First-principles data

triclinic B₄Te₃SeS₄ (P1) was studied in HSE06+D3 (remark: doubtful: the cell and its end members may not have kept one structure), where its ΔH_mix relative to BSeS (P1̄) and BTeS (P1̄) equals 0.963 meV/atom.